{"formula": "TaNbNi2Al4", "sg": "Cm", "case": "(010) surface, 7.5 Å film", "xc": "BEEF-vdW", "near-Fermi-level density of states (DOS, window half-width ≈ 0.2 eV) [states/eV per atom]": 0.752}
{"formula": "tetragonal Ta2NbSb", "sg": "#131", "case": "Mo substitutional on Nb, substitution level 1/8", "xc": "r2SCAN", "unit cell dimension a [Å]": 5.274, "length of lattice vector c [Å]": 5.244, "avg. dopant–NN distance (14 neighbors) [Å]": 3.052, "relative change in mean atomic volume [%]": -0.512}